Computed values

3C-SiC (space group F-43m), vacancy of Si next to interstitial H, 3C polytype, charge -1, spin 1, about C3v symmetry, nucleus: C with 4 Si at 1.88 to 1.91 Å, 2.97 Å from the atom with the most spin, mean of 6 alike by DD-PBE0 on HSE06 geometries -> ¹³C Fermi contact term a 6.63 MHz, ¹³C anisotropic hyperfine parameter b (A∥ = a + 2b) 1.80 MHz, Voronoi spin population of the atom 0.032 electrons